Q: What does HSE06 on r²SCAN+rVV10 geometries give for a freestanding HfO2 membrane with (111) faces and 4 cation layers, derived from the polar oIII polymorph (Pca2_1) (polar axis [001], no adsorbates) (remark: not checked against measurements)?
A: The bulk energy difference ΔE, parent phase minus monoclinic (P21/c) phase is 72.4 meV per cation and the vacuum level step across the film (positive-polarization side minus negative-polarization side) is -1.87 eV.

Task: estimate the HSE06 on r²SCAN geometries result for a Zn atom (neighbours O at 1.97, 2.02, 2.04 and 2.06 Å; nearest metal Zn at 2.80 Å; 4.6 Å from the defect) at an O vacancy (charge +1; the missing O was bonded to 1 Ga and 3 Zn; nearest metals Ga at 1.8 Å, Zn at 2.1 Å, Zn at 2.9 Å, Zn at 3.1 Å and Ga at 3.3 Å) in amorphous InGaZnO4 (cooled at 3 K/ps) (remark: not checked against measurements; a learned potential made the glass; it may ionize in a larger cell; the isotropic part lacks core polarization; this form is never the stable one in HSE06).
Answer: A_iso(⁶⁷Zn) 14.0 MHz, smallest-magnitude principal value of the ⁶⁷Zn hyperfine tensor 13.3 MHz, ⁶⁷Zn hyperfine tensor eigenvalue of second-largest magnitude 13.6 MHz and principal value of A(⁶⁷Zn) with the largest magnitude 15.0 MHz